Computed values

GeInSbTe4, sheet / HSE06 (remark: doubtful) / CBM depth below vacuum: 4.81 eV
BiSBr, sheet / HSE06 / CBM depth below vacuum: 4.86 eV
InTe, sheet, on the lattice of InSe / PBE / CBM depth below vacuum: 3.61 eV
Mo2S3Te, sheet, +1.5% biaxial strain in its plane / PBE / CBM depth below vacuum: 4.20 eV
ordered In0.5Ga0.5Se, sheet, +1.6% uniaxial strain along the shortest lattice vector / HSE03 (remark: doubtful) / CBM depth below vacuum: 4.29 eV
GeSe, sheet / PBE / CBM depth below vacuum: 3.38 eV
PbSe, sheet, isotropic in-plane strain of -1% / LDA / CBM depth below vacuum: 3.47 eV
GaSe, sheet, isotropic in-plane strain of +0.8% / PBEsol / CBM depth below vacuum: 3.93 eV
BiSbIBr5, sheet, isotropic in-plane strain of +2.25% / PBE (remark: doubtful) / CBM depth below vacuum: 4.46 eV
Zr2S3Se, sheet / PBE / CBM depth below vacuum: 5.32 eV
GeSb2Te4, sheet, +0.75% biaxial strain in its plane / PBEsol (remark: doubtful) / CBM depth below vacuum: 4.32 eV
SnBi2Te4, sheet / r2SCAN / CBM depth below vacuum: 4.29 eV
Sn3ZnO4, sheet, isotropic in-plane strain of +3% / PBEsol (remark: doubtful) / CBM depth below vacuum: 2.79 eV
MoSSe, sheet, isotropic in-plane strain of +1% / PBEsol (remark: doubtful) / CBM depth below vacuum: 3.77 eV
ordered Hf0.5Zr0.5S2, sheet / LDA / CBM depth below vacuum: 5.53 eV
Al5InTe3Se3, sheet, +2% biaxial strain in its plane / r2SCAN (remark: doubtful) / CBM depth below vacuum: 3.67 eV